Computed values

Mg3Cd3Se4Te2 (P3m1), As substituting for Te (next to 4 Cd), 1 in 8 by HSE06 => calculated E_gap (HOMO-LUMO) 0.000 eV
CaCu₇O₁₂ (Im-3, cubic), neutral vacant O site, 40-atom simulation cell, with respect to the elemental phases by r2SCAN+D3(BJ)-ATM => formation energy E_f 0.98 eV
L21 TaCo₂Al(110) surface, t_film = 6.2 Å by HISS (remark: doubtful: it includes the strain energy of another functional's geometry) => surface energy σ 2.81 J/m2
SrZnF4 (I41/a), (001) surface, 5.8 Å film by GLLB-SC => calculated electronic band gap 9.70 eV